Calculations on cyclo[CH2CH2CH2CH2CH2CH2] adsorbed on Ni(111) with rev-vdW-DF2 yield an adsorption-induced change in zero-point energy of -0.06 eV, a total net Bader charge summed over the adsorbate atoms of 0.00 e, a change in work function due to adsorption of one adsorbate per 0.85 nm² of -0.73 eV and a highest adsorbate normal-mode frequency (harmonic approximation) of 2960 cm⁻¹. Calculations on C6H6 on Si-terminated tetragonal MoSi2(112) with rev-vdW-DF2 yield an adsorption-induced change in zero-point energy of 0 eV, a total net Bader charge summed over the adsorbate atoms of -1.01 e, a change in work function due to adsorption of one adsorbate per 1.24 nm² of -0.29 eV and a highest adsorbate normal-mode frequency (harmonic approximation) of 3082 cm⁻¹. With rev-vdW-DF2, we obtain for surface-bound MoCl5 on silicon-terminated Mo3Si(110) an adsorption-induced change in zero-point energy of 0.03 eV, a total net Bader charge summed over the adsorbate atoms of -1.54 e, a change in work function due to adsorption of one adsorbate per 1.35 nm² of 0.91 eV and a highest adsorbate normal-mode frequency (harmonic approximation) of 333 cm⁻¹. Calculations on HI adsorbed on Mo(110) with rev-vdW-DF2 (remark: some starts fell apart, so it may be short-lived) yield an adsorption-induced change in zero-point energy of 0.02 eV, a total net Bader charge summed over the adsorbate atoms of -0.10 e, a change in work function due to adsorption of one adsorbate per 1.12 nm² of -0.45 eV and a highest adsorbate normal-mode frequency (harmonic approximation) of 1558 cm⁻¹. Calculations on SiH3N(C(CH3)(NCH3))(CH3) adsorbed on Sc/Si-terminated ScSi(010) (axes c < a < b) with rev-vdW-DF2 yield an adsorption-induced change in zero-point energy of -0.03 eV, a total net Bader charge summed over the adsorbate atoms of -1.18 e, a change in work function due to adsorption of one adsorbate per 1.16 nm² of 0.09 eV and a highest adsorbate normal-mode frequency (harmonic approximation) of 3065 cm⁻¹. With rev-vdW-DF2, we obtain for cyclo[CH2CH2CH2CH2CH2]* on Al-terminated RuAl(100) an adsorption-induced change in zero-point energy of -0.02 eV, a total net Bader charge summed over the adsorbate atoms of -0.11 e, a change in work function due to adsorption of one adsorbate per 1.07 nm² of -0.28 eV and a highest adsorbate normal-mode frequency (harmonic approximation) of 2994 cm⁻¹. With rev-vdW-DF2, we obtain for SiH4 adsorbed on Si-terminated Mo5Si3(110) (remark: some starts fell apart, so it may be short-lived) an adsorption-induced change in zero-point energy of 0.03 eV, a total net Bader charge summed over the adsorbate atoms of -0.31 e, a change in work function due to adsorption of one adsorbate per 1.01 nm² of -0.18 eV and a highest adsorbate normal-mode frequency (harmonic approximation) of 2122 cm⁻¹. With rev-vdW-DF2, we obtain for the SiH3F adsorbate on a Si/Ti-terminated (131) slab of C54-type TiSi2 (bulk axes a < b < c) an adsorption-induced change in zero-point energy of 0.01 eV, a total net Bader charge summed over the adsorbate atoms of -0.62 e, a change in work function due to adsorption of one adsorbate per 1.11 nm² of 0.43 eV and a highest adsorbate normal-mode frequency (harmonic approximation) of 2154 cm⁻¹. With rev-vdW-DF2, we obtain for CH3F adsorbed on the Ru(0001) surface an adsorption-induced change in zero-point energy of 0.02 eV, a total net Bader charge summed over the adsorbate atoms of -0.03 e, a change in work function due to adsorption of one adsorbate per 1.02 nm² of -0.66 eV and a highest adsorbate normal-mode frequency (harmonic approximation) of 3057 cm⁻¹. Calculations on Al(iPr-amd)(C2H5)2 adsorbed on Al-terminated θ-CuAl2(001) (iPr-amd: N,N'-diisopropylacetamidinate) with rev-vdW-DF2 yield an adsorption-induced change in zero-point energy of 0.01 eV, a total net Bader charge summed over the adsorbate atoms of -1.73 e, a change in work function due to adsorption of one adsorbate per 1.83 nm² of -0.39 eV and a highest adsorbate normal-mode frequency (harmonic approximation) of 3064 cm⁻¹. Calculations on SiCl4 adsorbed on Co/Si-terminated CoSi2(110) with rev-vdW-DF2 yield an adsorption-induced change in zero-point energy of 0.02 eV, a total net Bader charge summed over the adsorbate atoms of -0.03 e, a change in work function due to adsorption of one adsorbate per 1.21 nm² of -0.29 eV and a highest adsorbate normal-mode frequency (harmonic approximation) of 594 cm⁻¹. Calculations on O2 on Al/Sc-terminated Al3Sc(111) with rev-vdW-DF2 (remark: some starts fell apart, so it may be short-lived) yield an adsorption-induced change in zero-point energy of 0.02 eV, a total net Bader charge summed over the adsorbate atoms of -1.69 e, a change in work function due to adsorption of one adsorbate per 1.16 nm² of 0.28 eV and a highest adsorbate normal-mode frequency (harmonic approximation) of 536 cm⁻¹.